DFT results

With DFT (PBEsol), we obtain for a Zn dopant on a Ga site (Zn_Ga) in Ni2GaO4 [I41/amd] (1 in 4) a substitutional energy of 1.00 eV.

Calculations on a Br dopant on a Te site (Br_Te) in Co2AuTe4 [I41/amd] (1 in 16) with optB88-vdW (remark: doubtful: it includes the strain energy of another functional's geometry) yield a substitutional energy of -0.05 eV.

With r2SCAN meta-GGA, we obtain for a Sr dopant on a La site (Sr_La) (15-fold site) in La3Cu [Pnma] (1 in 24) a substitutional energy of 0.37 eV.

With PET-MAD-S 1.6 (machine-learned potential), we obtain for a Sn dopant on a Sb site (Sn_Sb) (site 3 of 3) in La2Ir3AgSb4 [C222] (1 in 12) a substitutional energy of 0.24 eV.

Calculations on an I dopant on a Cl site (I_Cl) (site 1 of 3) in CsCaMnCl6 [C2] (1 in 18) with DFT (PBEsol) yield a substitutional energy of 0.86 eV.

Calculations on a Ga dopant on a Pb site (Ga_Pb) (site 1 of 4) in Pb7Se5Te2 [C2/m] (1 in 21) with r2SCAN meta-GGA (remark: doubtful: this method may have relaxed the cell to another structure than the given one) yield a substitutional energy of 1.31 eV.

Calculations on a Mn dopant on a Cu site (Mn_Cu) in Mg4La2PtCu [Amm2] (1 in 4) with r2SCAN meta-GGA (remark: doubtful) yield a substitutional energy of 1.87 eV.

With DFT (PBEsol), we obtain for Sb substituting for Hg in HgZn4SeTe4 [R3m] (1 in 4) a substitutional energy of 1.51 eV.

Calculations on a vanadium dopant on a Mn site (site 3 of 3) in La2Mn3RhP4 [P-4m2] (1 in 9) with DFT (PBEsol) yield a substitutional energy of -0.06 eV.

Calculations on Ga substituting for Al in La4AgZn2Al [R-3m] (1 in 4) with HSE06 hybrid DFT yield a substitutional energy of -0.41 eV.

Calculations on Cs substituting for K in rhombohedral KNbO3 [R3m] (1 in 9) with r2SCAN meta-GGA (remark: doubtful: it includes the strain energy of another functional's geometry) yield a substitutional energy of 1.43 eV.

With r²SCAN+D3(BJ), we obtain for Se substituting for O (next to 2 Ge and 1 Sn) in SnGeO4 [Cmmm] (1 in 16) (remark: doubtful: it includes the strain energy of another functional's geometry) a substitutional energy of 5.44 eV.

Calculations on a S dopant on an O site (S_O) (site 1 of 3) in RbScCr2O8 [C2/m] (1 in 24) with DFT-LDA (remark: doubtful: it includes the strain energy of another functional's geometry) yield a substitutional energy of 3.08 eV.

With r²SCAN-L, we obtain for Re substituting for Ti in rock-salt TiC [Fm-3m] (1 in 16) (remark: doubtful) a substitutional energy of 2.37 eV.

Calculations on Mg substituting for Zn in Ag3Zn2Al6 [R-3m] (1 in 8) with optPBE-vdW (remark: doubtful: it includes the strain energy of another functional's geometry) yield a substitutional energy of -0.17 eV.

With HSE06 hybrid DFT, we obtain for a Co dopant on a Ge site (Co_Ge) (site 1 of 2) in Ge3Te4 [R-3m] (1 in 12) (remark: doubtful: it includes the strain energy of another functional's geometry) a substitutional energy of -0.88 eV.

Calculations on an As dopant on a N site (As_N) (site 3 of 4) in Ga2Al3N4P [R3m] (1 in 12) with optB88-vdW (remark: doubtful: it includes the strain energy of another functional's geometry) yield a substitutional energy of 2.61 eV.

With DFT (PBEsol), we obtain for Se substituting for P (site 3 of 4) in In5AlP4As2 [Pm] (1 in 16) (remark: doubtful) a substitutional energy of 0.00 eV.

Calculations on a Bi dopant on a Sb site (Bi_Sb) in CsSnSb [P3m1] (1 in 9) with MACE-MPA-0 (machine-learned potential) yield a substitutional energy of 0.19 eV.

Calculations on an Al dopant on a B site (Al_B) (site 2 of 2) in Ca4LuB3O10 [Cm] (1 in 6) with TM (remark: doubtful: it includes the strain energy of another functional's geometry) yield a substitutional energy of 0.43 eV.

Calculations on an In dopant on a Pb site (In_Pb) (site 1 of 4) in Pb7S5Se2 [C2/m] (1 in 21) with SG4 (remark: doubtful: it includes the strain energy of another functional's geometry) yield a substitutional energy of 0.49 eV.

With MACE-MPA-0 (machine-learned potential), we obtain for a Mg dopant on a Ca site (Mg_Ca) in gamma-CaSO4 [P6422] (1 in 6) a substitutional energy of 2.34 eV.

Calculations on Ge substituting for Si in Zn2SiO4-V [Imma] (1 in 4) with DFT (PBEsol) yield a substitutional energy of 3.16 eV.

With r²SCAN+D3(BJ), we obtain for a Bi dopant on a Se site (Bi_Se) (site 4 of 4) in 4Ha-NbSe2 (1 in 24) a substitutional energy of 2.05 eV.

Calculations on a Ga dopant on a Mn site (Ga_Mn) in YCuMnTe3 [Cmcm] (1 in 6) with rVV10 yield a substitutional energy of -0.84 eV.

Calculations on a Pb dopant on an In site (Pb_In) in La3RhIn3Si2 [P31m] (1 in 9) with PET-OMat-S (machine-learned potential) yield a substitutional energy of 0.45 eV.

Calculations on a Rh dopant on a Pb site (Rh_Pb) in galena (PbS) [Fm-3m] (1 in 16) with r2SCAN meta-GGA (remark: doubtful) yield a substitutional energy of 2.49 eV.

With HSE06 hybrid DFT, we obtain for Ag substituting for Au (4-fold site) in BaAu3Ge [C2/m] (1 in 18) a substitutional energy of 0.24 eV.

With r²SCAN+D3(BJ), we obtain for Hg substituting for Zn in BaAg2Zn2 [I4/mmm] (1 in 10) a substitutional energy of -0.45 eV.

Calculations on Al substituting for Sn (site 4 of 4) in Au2InSn3 [P-6m2] (1 in 18) with DFT (PBEsol) (remark: doubtful) yield a substitutional energy of 0.02 eV.

With TM, we obtain for an As dopant on a Sn site (As_Sn) (site 2 of 2) in SnSi3 [P3m1] (1 in 8) (remark: doubtful: it includes the strain energy of another functional's geometry) a substitutional energy of 0.05 eV.

Calculations on C substituting for N (next to 1 In, 2 Sc and 3 Y) in Y3Sc3In2N8 [P2/m] (1 in 16) with r2SCAN meta-GGA yield a substitutional energy of 3.92 eV.